1. H adatom on Cp-covered Ir(111) (2.5 Cp nm⁻²), supercell area of 1.61 nm²: optB88-vdW//rev-vdW-DF2 (remark: the same calculation in rev-vdW-DF2 missed its lab check on clean surfaces) formation energy (against H2(g)) -0.44 eV
2. amorphous In-Ga-Zn oxide (In:Ga:Zn = 5:1:6), O atom (bonded to 1 In and 3 Zn at 1.95 to 2.09 Å), defect-free, quenched sample 7: r2SCAN with semicore states (remark: such values missed their lab check; a learned potential made the glass) quadrupole coupling C_Q of ¹⁷O 1.79 MHz
3. alpha-alumina (R-3c, No. 167), Ta_i center, charge +1, spin 1, about S6 symmetry, nucleus: Ta with 6 O at 2.15 Å and 2 Al at 2.30 Å, part of the defect and with the most spin: HSE06 net spin on the atom (in its Voronoi cell) 1.315 electrons, net s spin on the atom (in its PAW sphere) 0.121 electrons, net p spin on the atom (in its PAW sphere) -0.001 electrons, net d spin on the atom (in its PAW sphere) 1.313 electrons, net f spin on the atom (in its PAW sphere) 0.001 electrons
4. a-In-Ga-O (cation ratio In:Ga = 1:1), O atom (bonded to 2 In and 1 Ga; 3.89 Å from the defect) at two interstitial H from a split H2 (charge 0; as one H on metal and a hydroxyl; the metals nearest to either H are In at 1.8 Å, Ga at 2.3 Å, In at 2.7 Å, In at 2.7 Å and In at 2.8 Å): LAK on r2SCAN geometries (remark: such values missed their lab check; a learned potential made the glass) quadrupole coupling C_Q of ¹⁷O 4.14 MHz
5. Si(100)-(2×1):H with one H bonded to each Si of every dimer, band of the symmetric C-H stretch of CH3 bonded to C (4 modes per cell) at the reacting site after the step Si-H* + Ir(acac)3 → Si-Ir(acac)2* + Hacac, 1.2 nm² surface cell: rev-vdW-DF2 (remark: the product may have lower forms) harmonic wavenumber (intensity-weighted mean) 2938 cm-1
6. H2O2/NH3 oxidation of the Ge-Ge bond in GeH(GeH3)(OH)-GeH3, a cluster model of germanium, in water, one-step oxidation mechanism, with 3 additional explicit waters, etchant as a preformed complex at 1 M: PBE0-D3(BJ)/SMD//B3LYP-D4 (remark: this method missed its lab check; ωB97M-V's barriers for Ge and SiGe are far above those from measured etch rates) Gibbs energy barrier at 25 °C (largest rise from the reactants or any minimum reached first) 99.1 kJ/mol, log10 of the Eyring rate per bond in s⁻¹ (25 °C, 1 mol/L of preassociated etchant) -4.6
7. solid Pb2(hmds)2(OiPr)2, molecular crystal, space group P-1, 1 formula unit per primitive cell: rev-vdW-DF2 (remark: this method missed its lab check on differences between like compounds; melting and decomposition are ignored; this method overstates metal-organics' vapor pressures, on average over tenfold; this functional's sublimation energies depend on the pseudopotentials) log10 of the vapor pressure in Pa (25 °C) -7.4, log10 of the vapor pressure in Pa (150 °C) 0.2, log10 of the vapor pressure in Pa (200 °C) 2.1, log10 of the vapor pressure in Pa (250 °C) 3.6, sublimation temperature at a vapor pressure of 1 Torr 474 K
8. wurtzite aluminum nitride (P63mc, No. 186), As_Al center, net charge: -1, unpaired electrons: 1: r2SCAN + T-matrix (remark: not checked against measurements; the defect's scattering is probably a little low; a charged defect's resonance can depend on the cell's size; leaves out scattering by the defect's spin or reorientation) lowest resonant phonon-scattering frequency (sharp or broad, from the scattering phase shifts) 3.2 THz